Computed values

C40 TaSi2 in P6222, (0001) surface, 4.4 Å film
functional: GGA-PBE
D(E) averaged from about 0.2 eV below to about 0.2 eV above EF: 0.604 states/eV per atom

W2MoSi6(100) surface in C2/m, film 7.8 angstroms in thickness
functional: r²SCAN
D(E) averaged from about 0.2 eV below to about 0.2 eV above EF: 0.479 states/eV per atom

HfWO4 in Cmmm
functional: LDA
D(E) averaged from about 0.2 eV below to about 0.2 eV above EF: 0.769 states/eV per atom

ZrTiC2(010) surface in Pmmn, film 4.6 angstroms in thickness
functional: GGA-PBEsol
remark: doubtful
D(E) averaged from about 0.2 eV below to about 0.2 eV above EF: 0.149 states/eV per atom